formula	system	functional	Br–H distance (bond broken in the reaction) [angstrom]	MBO of the Br–H bond that breaks in the reaction	Mo–Br distance (bond formed in the reaction) [angstrom]	Mayer bond order of the Mo–Br bond formed in the reaction	Mo–H distance (bond formed in the reaction) [angstrom]	Mayer bond order of the Mo–H bond formed in the reaction
transition state for the oxidative addition reaction Mo(CO)₅ + HBr → MoHBr(CO)₅ in the gas phase	step 2 of 2 on the singlet surface	ωB97X-D3(BJ)	1.80	0.36	2.68	0.67	1.77	0.47